DFT results

Crystal, Space group, System, Theory, Remark, Surface formation energy [J m-2]
AgCu2Sn, Cmcm, "(001) surface, 6.6 Å film", GGA-PBEsol, -, 1.00
L10 ZnNi, -, "(110) slab, 7.7 Å thick layer", GGA-PBEsol, doubtful: it includes the strain energy of another functional's geometry, 1.94
Al2ScP3, P-6m2, "(11-20) slab, 5.4 Å thick layer", PET-MAD-S 1.6 (machine-learned potential), -, 1.13
AuNa2, I4/mcm, "(101) slab, 11.2 Å thick layer", GGA-PBE, -, 0.34